- amorphous In-Ga-Zn-O (In:Ga:Zn = 1:1:4), random O atom, defect-free: r2SCAN with half a core hole (remark: such values missed their lab check; a learned potential made the glass) centroid of the O K-edge absorption (over 528 to 548 eV, with 1 eV broadening, calibrated to ZnO's measured peak, mean over the 11 sites where it's bonded to 1 Ga and 2 Zn) 538.93 eV, centroid of the O K-edge absorption (over 528 to 548 eV, with 1 eV broadening, calibrated to ZnO's measured peak, mean over the 3 sites where it's bonded to 2 In and 2 Zn) 538.46 eV, centroid of the O K-edge absorption (over 528 to 548 eV, with 1 eV broadening, calibrated to ZnO's measured peak, mean over the 3 sites where it's bonded to 1 In, 2 Ga and 1 Zn) 539.03 eV, centroid of the O K-edge absorption (over 528 to 548 eV, with 1 eV broadening, calibrated to ZnO's measured peak, mean over the 6 sites where it's bonded to 1 In, 1 Ga and 1 Zn) 538.79 eV, centroid of the O K-edge absorption (over 528 to 548 eV, with 1 eV broadening, calibrated to ZnO's measured peak, mean over the 4 sites where it's bonded to 1 In, 1 Ga and 2 Zn) 538.81 eV
- amorphous In-Ga-Zn oxide (In:Ga:Zn = 5:1:6), O atom (of those within 4 Å) whose 1s level changes most at an O vacancy (charge +2): r2SCAN with a full core hole (remark: such values missed their lab check; a learned potential made the glass; some sites aren't minima in HSE06; some sites include a lasting rearrangement of the glass) centroid of the O K-edge absorption (over 528 to 548 eV, with 1 eV broadening, calibrated to ZnO's measured peak, mean over the 3 sites where it's bonded to 2 In and 1 Zn) 538.41 eV, centroid of the O K-edge absorption (over 528 to 548 eV, with 1 eV broadening, calibrated to ZnO's measured peak, mean over the 3 sites where it's bonded to 4 In) 537.99 eV, centroid of the O K-edge absorption (over 528 to 548 eV, with 1 eV broadening, calibrated to ZnO's measured peak, mean over the 5 sites where it's bonded to 1 In, 1 Ga and 2 Zn) 538.46 eV, centroid of the O K-edge absorption (over 528 to 548 eV, with 1 eV broadening, calibrated to ZnO's measured peak, mean over the 5 sites where it's bonded to 1 In and 3 Zn) 538.52 eV, shift of the onset of the O K-edge absorption (relative to the same atom without the defect, mean over 28 sites) -0.33 eV, shift of the onset of the O K-edge absorption (relative to the same atom without the defect, lowest of 28 sites) -1.15 eV
- amorphous In-Ga-Zn-O (In:Ga:Zn = 1:3:2), hydroxyl's O at interstitial H (charge +1): LAK with a full core hole on r2SCAN geometries (remark: such values missed their lab check; a learned potential made the glass; some sites include a lasting rearrangement of the glass) centroid of the O K-edge absorption (over 528 to 548 eV, with 1 eV broadening, calibrated to ZnO's measured peak, mean over the 6 sites where it's bonded to 1 In and 1 Ga) 539.43 eV, centroid of the O K-edge absorption (over 528 to 548 eV, with 1 eV broadening, calibrated to ZnO's measured peak, mean over the 4 sites where it's bonded to 1 In, 1 Ga and 1 Zn) 539.26 eV, centroid of the O K-edge absorption (over 528 to 548 eV, with 1 eV broadening, calibrated to ZnO's measured peak, mean over the 3 sites where it's bonded to 1 In and 1 Zn) 539.14 eV, centroid of the O K-edge absorption (over 528 to 548 eV, with 1 eV broadening, calibrated to ZnO's measured peak, mean over the 5 sites where it's bonded to 1 In and 2 Zn) 539.30 eV, shift of the onset of the O K-edge absorption (relative to the same atom without the defect, mean over 35 sites) 1.89 eV, shift of the onset of the O K-edge absorption (relative to the same atom without the defect, lowest of 35 sites) 1.23 eV